First-principles data

Mg₂La on InAlAs₂(001) / r²SCAN / γ_int -1.21 J/m2
Pd₃P on SiGe(001) / r²SCAN / γ_int 0.23 J/m2
La₂Sn₅ on AlGaN₂(10-10) / r²SCAN / γ_int 1.04 J/m2
ZrSi2 on Si(110), with segregated Te / r²SCAN / γ_int 1.19 J/m2
YSi on GaN(0001) / r²SCAN / γ_int 0.80 J/m2
ErSi on Si(001), with segregated Ir / r²SCAN / γ_int 0.63 J/m2
ScPd3 on β-Ga2O3(100) / r²SCAN / γ_int -0.97 J/m2
ErSb on InP(001) / r²SCAN / γ_int -0.12 J/m2